formula & symmetry & theory & remark & result \\
\hline
orthorhombic BiMgZnO$_{4}$ & Imma & r2SCAN shifted to the HSE06 gap & - & calculated blueshift of the absorption onset from the bandgap 0.33 eV; direct optical absorption onset E$_{onset}$ at 10 μm⁻¹ 1.20 eV; direct optical absorption coefficient α at λ = 589 nm 1.7 per μm; theoretical maximum power conversion efficiency of a 0.5 μm thick solar cell from direct absorption 17.2 % \\
monoclinic Ba$_{6}$RhAs$_{2}$Br$_{3}$ & C2/m & r2SCAN+rVV10 shifted to the HSE06 gap & - & calculated blueshift of the absorption onset from the bandgap 0.02 eV; direct optical absorption onset E$_{onset}$ at 10 μm⁻¹ 2.16 eV; direct optical absorption coefficient α at λ = 589 nm 5.0 per μm; theoretical maximum power conversion efficiency of a 0.5 μm thick solar cell from direct absorption 22.1 % \\
trigonal LiTlRuCl$_{6}$ & P312 & r2SCAN+rVV10 shifted to the HSE06 gap & - & calculated blueshift of the absorption onset from the bandgap 0.03 eV; direct optical absorption onset E$_{onset}$ at 10 μm⁻¹ 1.51 eV; direct optical absorption coefficient α at λ = 589 nm 16 per μm; theoretical maximum power conversion efficiency of a 0.5 μm thick solar cell from direct absorption 25.7 % \\
SbSCl & Pnma & r2SCAN+rVV10 shifted to the HSE06 gap & - & calculated blueshift of the absorption onset from the bandgap 0.41 eV; direct optical absorption onset E$_{onset}$ at 10 μm⁻¹ 3.34 eV; direct optical absorption coefficient α at λ = 589 nm 0.00 per μm; theoretical maximum power conversion efficiency of a 0.5 μm thick solar cell from direct absorption 7.5 % \\
tetragonal Ag$_{2}$InAlTe$_{4}$ & I$\bar{4}$ & r2SCAN+rVV10 shifted to the HSE06 gap & - & calculated blueshift of the absorption onset from the bandgap 0.10 eV; direct optical absorption onset E$_{onset}$ at 10 μm⁻¹ 2.38 eV; direct optical absorption coefficient α at λ = 589 nm 5.0 per μm; theoretical maximum power conversion efficiency of a 0.5 μm thick solar cell from direct absorption 28.2 % \\
monoclinic C$_{12}$H$_{11}$N$_{3}$O$_{4}$ & P2$_{1}$ & r2SCAN+rVV10 shifted to the HSE06 gap & - & calculated blueshift of the absorption onset from the bandgap 0.08 eV; direct optical absorption onset E$_{onset}$ at 10 μm⁻¹ 3.92 eV; direct optical absorption coefficient α at λ = 589 nm 0.00 per μm; theoretical maximum power conversion efficiency of a 0.5 μm thick solar cell from direct absorption 5.0 % \\
Na4CdU3N8 & R-3m & r2SCAN shifted to the HSE06 gap + SOC & - & calculated blueshift of the absorption onset from the bandgap 0.10 eV; direct optical absorption onset E$_{onset}$ at 10 μm⁻¹ 3.04 eV; direct optical absorption coefficient α at λ = 589 nm 0.00 per μm; theoretical maximum power conversion efficiency of a 0.5 μm thick solar cell from direct absorption 18.3 % \\
Cl2 F4 Rb2 Rh1 & I4/mmm & r2SCAN shifted to the HSE06 gap & - & calculated blueshift of the absorption onset from the bandgap 0.30 eV; direct optical absorption onset E$_{onset}$ at 10 μm⁻¹ 5.06 eV; direct optical absorption coefficient α at λ = 589 nm 0.38 per μm; theoretical maximum power conversion efficiency of a 0.5 μm thick solar cell from direct absorption 5.0 % \\
Ba6TeSe2S3 & C2/m & r2SCAN+rVV10 shifted to the HSE06 gap & - & calculated blueshift of the absorption onset from the bandgap 0.36 eV; direct optical absorption onset E$_{onset}$ at 10 μm⁻¹ 3.19 eV; direct optical absorption coefficient α at λ = 589 nm 0.00 per μm; theoretical maximum power conversion efficiency of a 0.5 μm thick solar cell from direct absorption 7.2 % \\
orthorhombic BaAg$_{6}$O$_{4}$ & Pnna & r2SCAN shifted to the HSE06 gap & - & calculated blueshift of the absorption onset from the bandgap 0.35 eV; direct optical absorption onset E$_{onset}$ at 10 μm⁻¹ 2.88 eV; direct optical absorption coefficient α at λ = 589 nm 0.00 per μm; theoretical maximum power conversion efficiency of a 0.5 μm thick solar cell from direct absorption 12.3 % \\
tetragonal PrGdZn$_{2}$As$_{2}$O$_{2}$ & P4mm & r2SCAN shifted to the HSE06 gap & 4f levels left out & calculated blueshift of the absorption onset from the bandgap 0.96 eV; direct optical absorption onset E$_{onset}$ at 10 μm⁻¹ 3.04 eV; direct optical absorption coefficient α at λ = 589 nm 0.27 per μm; theoretical maximum power conversion efficiency of a 0.5 μm thick solar cell from direct absorption 10.3 % \\
monoclinic Tl$_{2}$B$_{2}$Se$_{7}$ & C2/c & r2SCAN+rVV10 shifted to the HSE06 gap & - & calculated blueshift of the absorption onset from the bandgap 0.17 eV; direct optical absorption onset E$_{onset}$ at 10 μm⁻¹ 2.74 eV; direct optical absorption coefficient α at λ = 589 nm 0.043 per μm; theoretical maximum power conversion efficiency of a 0.5 μm thick solar cell from direct absorption 16.9 % \\
monoclinic LiCa$_{2}$BiSe$_{4}$ & P2/m & r2SCAN shifted to the HSE06 gap + SOC & - & calculated blueshift of the absorption onset from the bandgap 0.20 eV; direct optical absorption onset E$_{onset}$ at 10 μm⁻¹ 2.21 eV; direct optical absorption coefficient α at λ = 589 nm 6.3 per μm; theoretical maximum power conversion efficiency of a 0.5 μm thick solar cell from direct absorption 24.2 % \\
monoclinic La$_{2}$CoMnO$_{6}$ & C2/m & r2SCAN+U shifted to the HSE06 gap & - & calculated blueshift of the absorption onset from the bandgap 0.71 eV; direct optical absorption onset E$_{onset}$ at 10 μm⁻¹ 3.05 eV; direct optical absorption coefficient α at λ = 589 nm 0.00 per μm; theoretical maximum power conversion efficiency of a 0.5 μm thick solar cell from direct absorption 3.2 % \\
tetragonal RbCaBi & P4/nmm & r2SCAN+rVV10 shifted to the HSE06 gap & - & calculated blueshift of the absorption onset from the bandgap 0.18 eV; direct optical absorption onset E$_{onset}$ at 10 μm⁻¹ 2.31 eV; direct optical absorption coefficient α at λ = 589 nm 4.8 per μm; theoretical maximum power conversion efficiency of a 0.5 μm thick solar cell from direct absorption 25.0 % \\
orthorhombic BiScO$_{4}$ & Cmmm & r2SCAN shifted to the HSE06 gap & - & calculated blueshift of the absorption onset from the bandgap 0.64 eV; direct optical absorption onset E$_{onset}$ at 10 μm⁻¹ 3.24 eV; direct optical absorption coefficient α at λ = 589 nm 0.060 per μm; theoretical maximum power conversion efficiency of a 0.5 μm thick solar cell from direct absorption 10.7 % \\
triclinic Co$_{2}$CrV$_{3}$(PO$_{4}$)$_{6}$ & P1 & r2SCAN+U shifted to the HSE06 gap & - & calculated blueshift of the absorption onset from the bandgap 0.01 eV; direct optical absorption onset E$_{onset}$ at 10 μm⁻¹ 1.53 eV; direct optical absorption coefficient α at λ = 589 nm 1.3 per μm; theoretical maximum power conversion efficiency of a 0.5 μm thick solar cell from direct absorption 23.4 % \\
monoclinic Mg2 Se6 Tl3 U1 & C2/m, monoclinic & r2SCAN+rVV10 shifted to the HSE06 gap & - & calculated blueshift of the absorption onset from the bandgap 0.29 eV; direct optical absorption onset E$_{onset}$ at 10 μm⁻¹ 2.06 eV; direct optical absorption coefficient α at λ = 589 nm 11 per μm; theoretical maximum power conversion efficiency of a 0.5 μm thick solar cell from direct absorption 20.4 % \\
In3GaSb4 & I-42m & r2SCAN+rVV10 shifted to the HSE06 gap & - & calculated blueshift of the absorption onset from the bandgap 0.10 eV; direct optical absorption onset E$_{onset}$ at 10 μm⁻¹ 1.78 eV; direct optical absorption coefficient α at λ = 589 nm 39 per μm; theoretical maximum power conversion efficiency of a 0.5 μm thick solar cell from direct absorption 10.4 % \\
monoclinic Rb$_{2}$CaUTe$_{4}$ & P2/m & r2SCAN+rVV10 shifted to the HSE06 gap & - & calculated blueshift of the absorption onset from the bandgap 0.37 eV; direct optical absorption onset E$_{onset}$ at 10 μm⁻¹ 2.76 eV; direct optical absorption coefficient α at λ = 589 nm 0.32 per μm; theoretical maximum power conversion efficiency of a 0.5 μm thick solar cell from direct absorption 14.7 % \\
hexagonal Cs$_{3}$Ru$_{2}$Cl$_{9}$ & P6$_{3}$/mmc & r2SCAN+rVV10 shifted to the HSE06 gap & - & calculated blueshift of the absorption onset from the bandgap 0.06 eV; direct optical absorption onset E$_{onset}$ at 10 μm⁻¹ 1.99 eV; direct optical absorption coefficient α at λ = 589 nm 0.61 per μm; theoretical maximum power conversion efficiency of a 0.5 μm thick solar cell from direct absorption 12.0 % \\
monoclinic BiAsTe$_{3}$ & P2$_{1}$/m & r2SCAN+rVV10 shifted to the HSE06 gap & - & calculated blueshift of the absorption onset from the bandgap 0.30 eV; direct optical absorption onset E$_{onset}$ at 10 μm⁻¹ 1.29 eV; direct optical absorption coefficient α at λ = 589 nm 68 per μm; theoretical maximum power conversion efficiency of a 0.5 μm thick solar cell from direct absorption 22.3 % \\
orthorhombic Mg$_{6}$Bi$_{3}$Sb & Cmc2$_{1}$ & r2SCAN+rVV10 shifted to the HSE06 gap & - & calculated blueshift of the absorption onset from the bandgap 0.21 eV; direct optical absorption onset E$_{onset}$ at 10 μm⁻¹ 1.85 eV; direct optical absorption coefficient α at λ = 589 nm 19 per μm; theoretical maximum power conversion efficiency of a 0.5 μm thick solar cell from direct absorption 22.9 % \\
monoclinic Ca$_{2}$Ir$_{3}$O$_{8}$ & C2/m & r2SCAN shifted to the HSE06 gap & - & calculated blueshift of the absorption onset from the bandgap 0.06 eV; direct optical absorption onset E$_{onset}$ at 10 μm⁻¹ 1.51 eV; theoretical maximum power conversion efficiency of a 0.5 μm thick solar cell from direct absorption 30.0 % \\